Computed values

When a Ga dangling bond (backed by three N) with added H near the interface of Al2O3 on Al0.25Ga0.75N(0001) (at a depth of 0.8 Å in Al0.25Ga0.75N, measured from interface 1 between its Ga face (0001) and Al2O3) is calculated with DFT-r2SCAN (remark: one site in one model; a lower structure may be missing; not checked against measurements), the binding energy (positive if bound) relative to interstitial H 5.0 Å into the Al0.25Ga0.75N (Fermi level at mid-gap of Al0.25Ga0.75N) is 1.33 eV and the binding energy (positive if bound) relative to interstitial H 5.0 Å into the Al0.25Ga0.75N (Fermi level at the CBM of Al0.25Ga0.75N) is 2.37 eV.